Computed values

Q: What does r²SCAN+rVV10 with HSE06 band edges give for WSi2N4 on PtSeTe (remark: this method failed a lab check: barrier for holes)?
A: The hole barrier from the lower sheet into the upper is 0.952 eV.